crystal	symmetry	functional	atomic volume [Å3/atom]
Nb4MoS8	P63/mmc	r2SCAN meta-GGA	18.4